DFT results

Formula & Space group & Case & Theory & Computed E$_{g}$^dir [eV] \\
\hline
lautite (AsCuS) & Pnma, #62 & (010)-oriented surface, 5.7 Å thick film & r2SCAN & 1.102 \\